Formula, Symmetry, System, Method, Remark, Valence band maximum below the vacuum level [eV]
lautite (CuAsS), -, "(100) surface, 11.2 Å thick layer", r2SCAN, -, 4.36
SnSi3, P3m1, "(11-20) surface, 8.0 Å film with H-terminated surfaces", PBEsol, -, 4.75
HfS2, -, "I-on-S substitution (IS) in a sheet, on 1 of 24 sublattice sites", HSE06, doubtful, 4.92
wurtzite CuCl, P63mc, "(10-10) surface, 9.9 Å film", vdW-DF, -, 5.63
In2GaAlSb4, R3m, "(11-20) surface, 4.6 Å thick layer", PBE, -, 4.90
Tl2VCS, P-6m2, "(11-20) surface, 3.4 Å thick layer", r2SCAN+rVV10, -, 3.70
Sn2SiGeS8, -, isolated sheet, LDA, -, 6.64
In3Ga2P5, I-4m2, "(100) surface, 4.1 Å thick layer", PBE, -, 5.33
Na3Ag2Cl5, C2/m, "(100) surface, 5.7 Å thick layer", PBE, -, 6.17
BaCO3, Pnma, "(001) surface, 13.3 Å thick layer", LDA, -, 4.40
ScGaAlN3, Imm2, "(010) surface, 4.4 Å thick layer", HSEsol, -, 5.07
Li3Bi, -, "(0001) thin film, roughly 8 angstroms thick", PBEsol+D3(BJ), -, 3.13